Computed values

Calculations on neutral $\mathrm{V_{Si}}$ (site 5 of 5) in SnGeSi$_{14}$ (P-42m) (32-atom supercell, referenced to the pure elements) with GGA-PBEsol yield a formation energy of 3.1 eV.

With PBE+D3(BJ), we obtain for $\mathrm{Zn_{Ga}}$ (site 4 of 4) in Ga$_4$Te$_2$SeS (P3m1) (substitution level 1/16) a calculated electronic gap between occupied and empty levels of 0.000 eV.

With r²SCAN, we obtain for the (11-20) surface of In2CN (R-3m) (10.0 Å film) (remark: doubtful: it includes the strain energy of another functional's geometry) a surface energy of 1.5 J/m^2.

With GGA-PBEsol, we obtain for the (11-20) surface plane of FePtSi$_4$ (R-3m) (5.7 Å slab) (remark: doubtful) an average distance from each atom to its closest neighbor of 2.288 Å, a distance between the top and bottom atomic planes of the slab of 3.905 Å and a shortest interatomic distance d$_{min}$ of 2.256 Å.

Calculations on CsRbHfF$_6$ (P3m1) with vdW-DF-C09 yield a K$_0$ of 37 GPa.

With GGA-PBEsol, we obtain for Sb substituting for Te in PbSnSeTe (R3m) (25% Sb) a lattice constant a of 4.351 Å, a c of 21.33 Å, a mean dopant-site bond length (CN = 6) of 3.094 Å and a relative change in volume per atom of -1.848 %.

With r²SCAN, we obtain for the (11-20) surface of wurtzite MgSe (P63mc) (8.4 Å film) an ionisation energy of 6.7 eV.

Calculations on the (11-20) surface of R8 Ge (R-3) (17.5 Å film, hydrogen-capped) with DFT-LDA (remark: doubtful: it includes the strain energy of another functional's geometry) yield an E$_{surf}$ with the bulk solid and H$_2$ molecules as reference states of 0.169 J/m^2.

Calculations on the (11-20) surface plane of Si$_3$Ge$_2$Sn (P3m1) (6.1 Å slab, dangling bonds saturated with H) with DFT-LDA (remark: doubtful: it includes the strain energy of another functional's geometry) yield an E$_{surf}$ with the bulk solid and H$_2$ molecules as reference states of 0.015 J/m^2.

With GGA-PBE, we obtain for the (100) surface of TiNbO4 (I-4m2) (5.9 Å film) an average distance from each atom to its closest neighbor of 1.908 Å, a distance between the top and bottom atomic planes of the slab of 4.798 Å and a shortest interatomic distance d$_{min}$ of 1.810 Å.

With GGA-PBEsol, we obtain for $\mathrm{Sc_{Ti}}$ (site 1 of 2) in HfWTi$_2$O$_8$ (Pm) (substitution level 1/8) a substitution energy of -1.3 eV.

With GGA-PBEsol, we obtain for the (111) surface plane of Mn$_3$Ge (Pm-3m) (4.1 Å slab) an average distance from each atom to its closest neighbor of 2.352 Å, a distance between the top and bottom atomic planes of the slab of 2.555 Å and a shortest interatomic distance d$_{min}$ of 2.280 Å.

With DFT-LDA, we obtain for the (11-20) surface plane of Sr$_2$N (R-3m) (7.6 Å slab) (remark: doubtful: it includes the strain energy of another functional's geometry) a surface energy of 0.9 J/m^2.

Calculations on Mg$_2$SiGeO$_6$ (Cm) with MACE-MPA-0 (machine-learned potential) yield a K$_0$ of 119 GPa.

With SevenNet-0 (machine-learned potential), we obtain for neutral $\mathrm{V_{Ga}}$ in In$_3$GaSe$_4$ (P3m1) (32-atom supercell, referenced to the pure elements) (remark: doubtful: it includes the strain energy of another functional's geometry) a formation energy of 1.3 eV.

With GGA-PBE, we obtain for Ga$_3$Al$_5$As$_8$ (P3m1) a lattice constant a of 4.054 Å and a c of 26.67 Å.

Calculations on Zn$_2$SeTe (P3m1) with WC yield a K$_0$ of 63 GPa.

Calculations on the (11-20) surface plane of FeRh$_2$Ni (P-6m2) (6.5 Å slab) with GGA-PBEsol (remark: doubtful) yield an average distance from each atom to its closest neighbor of 2.397 Å, a distance between the top and bottom atomic planes of the slab of 5.153 Å and a shortest interatomic distance d$_{min}$ of 2.283 Å.

Calculations on Ru$_3$Ni (Cmc2$_1$) with GGA-PBE yield a lattice constant a of 8.488 Å, a b lattice parameter of 5.329 Å, a c of 4.651 Å, a theoretical density of 11.43 g/cm³, an average distance from each atom to its closest neighbor of 2.618 Å and a shortest interatomic distance d$_{min}$ of 2.617 Å.

With GGA-PBEsol, we obtain for the (100) surface plane of WRuN (P4/nmm) (7.0 Å slab) a surface energy of 3.0 J/m^2.

Calculations on $\mathrm{Br_{Se}}$ (site 3 of 3) in MoWSSe$_3$ (P3m1) (substitution level 1/12) with MACE-MPA-0+D3(BJ) (machine-learned potential) yield a substitution energy of 0.5 eV.

With PBE+D3(BJ), we obtain for a sheet of PbSiN$_2$ (P3m1) (2L) an average distance from each atom to its closest neighbor of 1.891 Å, a thickness d from the bottommost to the topmost atom of 10.74 Å and an average layer-to-layer distance of 7.234 Å.

Calculations on Nb$_3$SbO$_{10}$ (Cm) with SevenNet-0 (machine-learned potential) yield a VRH shear modulus G of 28.18 GPa, a Hill-averaged Young's modulus of 76.53 GPa, a max. Γ phonon freq. (computed cell) of 894.0 1/cm, a mixing enthalpy with respect to Cmcm Sb$_2$O$_5$ and Cmcm Nb$_2$O$_5$ of 13.74 meV atom⁻¹, a Poisson's ratio (Hill) of 0.358 and a polycrystalline longitudinal sound velocity of 5.332 km/s.

Calculations on the (111) surface of bcc Fe (Im-3m) (4.9 Å film) with DFT-LDA yield a workfunction of 3.9 eV. Experiment gives the (111) surface of Fe (Im-3m) a work function of 4.81 eV (bcc, single crystal, (111) face, photoemission).

With r²SCAN, we obtain for the (11-20) surface plane of AlNbN$_2$ (R-3m) (5.8 Å slab) an average distance from each atom to its closest neighbor of 1.965 Å, a distance between the top and bottom atomic planes of the slab of 4.303 Å and a shortest interatomic distance d$_{min}$ of 1.858 Å.

Calculations on neutral $\mathrm{V_{Hf}}$ in HfTaC$_2$ (P4/mmm) (calculated in a cell of 32 atoms) with GGA-PBEsol yield an average nearest-neighbor outward relaxation at the defect site of 0.033 Å and a largest displacement of a host atom of 0.046 Å.

With GGA-PBEsol, we obtain for Co$_2$PAs (Pmn2$_1$) a lattice constant a of 3.314 Å, a b lattice parameter of 5.196 Å, a c of 5.593 Å, a theoretical density of 7.717 g/cm³, an average distance from each atom to its closest neighbor of 2.239 Å and a shortest interatomic distance d$_{min}$ of 2.189 Å.

With GGA-PBE, we obtain for WRh3 (P63/mmc) (under +1% of biaxial strain in the (0001) plane) a DOS near E$_F$ (about ±0.4 eV) of 0.725 states/eV per atom.

Calculations on the (11-20) surface plane of WC-type VN (8.2 Å slab) with GGA-PBE yield a DOS near E$_F$ (about ±0.2 eV) of 0.656 states/eV per atom.

Calculations on neutral $\mathrm{V_{Zn}}$ in CaZn$_2$Sb$_2$ (P-3m1) (calculated in a cell of 30 atoms) with GGA-PBEsol yield an average nearest-neighbor outward relaxation at the defect site of -0.117 Å and a largest displacement of a host atom of 0.172 Å.

Calculations on VWCN (R3m) with GGA-PBEsol yield a DOS near E$_F$ (about ±0.4 eV) of 0.496 states/eV per atom.

Calculations on In4PN3 (P-43m) with GGA-PBE yield a VRH shear modulus G of 41.89 GPa, a Hill-averaged Young's modulus of 110.0 GPa, a mixing enthalpy with respect to F-43m InP and F-43m InN of 120.0 meV atom⁻¹, a Poisson's ratio (Hill) of 0.313, a Vickers hardness (empirical model) of 6.326 GPa and a polycrystalline longitudinal sound velocity of 5.066 km/s.